Calculated properties

GaCuGe in F-43m, no. 216 by HISS => average DOS within approximately ±0.2 eV of the Fermi level 0.259 states/eV per atom, average vF 13.40 10⁵ m/s
Fe3MoSi2 in P4/mmm, no. 123, uniaxial [001] strain of +1.6%, laterally clamped by SCAN => average DOS within approximately ±0.2 eV of the Fermi level 0.428 states/eV per atom
Fe2CrCSn in P4/mmm, no. 123 by HSE06 => average DOS within approximately ±0.2 eV of the Fermi level 0.350 states/eV per atom, electron spin polarization in an energy window around EF -7.10 %, largest local spin magnetic moment μ_spin 3.216 μB
W2HfC3 in P-3m1, no. 164 by r2SCAN => average DOS within approximately ±0.2 eV of the Fermi level 0.434 states/eV per atom, direction-averaged Drude plasma frequency 5.687 eV, Drude plasma frequency for light polarized in the basal plane 5.786 eV, bare c-axis plasma frequency ωp,c 5.482 eV, ρ0λ averaged over transport directions 9.018 10⁻¹⁶ Ω m², basal-plane ρλ 8.693 10⁻¹⁶ Ω m²
MoAlSi in Fdd2, on the lattice of TaAlSi by HSE06 => average DOS within approximately ±0.2 eV of the Fermi level 0.469 states/eV per atom
In2Pd3 in I4/mmm, no. 139 by LDA => average DOS within approximately ±0.2 eV of the Fermi level 0.350 states/eV per atom
ordered Mg0.5Cd0.5Cu in Fm-3m, no. 225 by r2SCAN => average DOS within approximately ±0.2 eV of the Fermi level 0.259 states/eV per atom, average vF 13.06 10⁵ m/s, shear modulus (VRH average) 35.56 GPa, Young's modulus E in the Hill approximation 94.50 GPa, C11 107.2 GPa, C12 84.26 GPa
MoTa2Nb in Fm-3m, no. 225 by WC => average DOS within approximately ±0.2 eV of the Fermi level 1.107 states/eV per atom, average vF 5.880 10⁵ m/s
Ga2Cu4Y in I4/mmm, no. 139 by HSE03 => average DOS within approximately ±0.2 eV of the Fermi level 0.261 states/eV per atom
Al3InN2As2 in P3m1, no. 156, at 10 GPa by vdW-DF3-opt1 => average DOS within approximately ±0.2 eV of the Fermi level 0.086 states/eV per atom
AlTe in Fm-3m, no. 225, uniaxial strain ∥ [001]: +0.75% by r2SCAN => average DOS within approximately ±0.2 eV of the Fermi level 0.435 states/eV per atom, average vF 9.858 10⁵ m/s, E_strain 0.362 meV per atom, σ (uniaxial, tension positive) 0.663 GPa
Co2IrNb in P4/mmm, no. 123, (110) in-plane biaxial strain of +0.8% by r2SCAN => average DOS within approximately ±0.2 eV of the Fermi level 0.637 states/eV per atom, average vF 3.605 10⁵ m/s, direction-averaged Drude plasma frequency 4.632 eV, ρ0λ averaged over transport directions 10.96 10⁻¹⁶ Ω m², E_strain 2.849 meV per atom, mean biaxial stress (tension positive) 4.424 GPa